| crystal | space group | system | functional | remark | result |
|---|---|---|---|---|---|
| Pd4Cu3Ga2 | - | (10-10) film, about 7 Å thick (on the ordered crystal's own axes), with Ag for the outermost Cu | HSE06 | - | density of states within about 0.2 eV of the Fermi level 0.301 states/eV per atom |
| cubic LiTl | Pm-3m | (110) surface, 21.7 Å thin film | LDA | doubtful | density of states within about 0.2 eV of the Fermi level 0.327 states/eV per atom |
| Sr2Pd2Bi3 | - | (100)-oriented film, slab thickness of about 11 Å, indexed in the ordered cell, Bi atoms nearest the surface replaced with As | r2SCAN | doubtful | density of states within about 0.2 eV of the Fermi level 0.256 states/eV per atom |
| MgYRh | P-62m | (10-10) surface, 12.5 Å film | TASK | - | density of states within about 0.2 eV of the Fermi level 0.380 states/eV per atom |
| RhPt2Bi4 | - | (001)-oriented film, slab thickness of about 12 Å, indexed in the ordered cell, Bi atoms nearest the surface replaced with Sb | PBEsol | - | density of states within about 0.2 eV of the Fermi level 0.558 states/eV per atom |
| YNi2Sb2 | - | (100)-oriented film, with a thickness of about 9 Å, orientation given in the ordered crystal's own axes | HSE06 | - | density of states within about 0.2 eV of the Fermi level 0.363 states/eV per atom |
| rhombohedral FeIr2Pd | R3m | (11-20) surface, 5.4 Å thin film | PBEsol | - | density of states within about 0.2 eV of the Fermi level 1.196 states/eV per atom; spin polarisation near the Fermi level 9.89 %; largest spin moment on one atom 2.865 μB |
| Ti5TaCo6 | - | (010)-oriented film, ~12 Å slab cut parallel to {110} of the cubic parent structure, with Pt occupying the outermost Co sites | PBEsol | doubtful | density of states within about 0.2 eV of the Fermi level 1.027 states/eV per atom; spin polarisation near the Fermi level 9.08 %; largest spin moment on one atom 0.686 μB |
| rhombohedral SrNiCu2 | R-3m | (11-20) surface, 6.2 Å thin film | TM | - | density of states within about 0.2 eV of the Fermi level 0.663 states/eV per atom |
| YSc2Ni3 | P4/mmm | - | HSE12s | - | density of states within about 0.2 eV of the Fermi level 0.551 states/eV per atom |
| Pt3Ag7 | - | (110)-oriented film, ~9 Å slab cut parallel to {111} of the cubic parent structure, with Cu occupying the outermost Ag sites | r2SCAN | doubtful | density of states within about 0.2 eV of the Fermi level 0.475 states/eV per atom |
| rhombohedral Ru5Co | R32 | (10-10) surface, 8.0 Å thin film | PBEsol | - | density of states within about 0.2 eV of the Fermi level 1.499 states/eV per atom; spin polarisation near the Fermi level -6.28 %; largest spin moment on one atom 1.498 μB |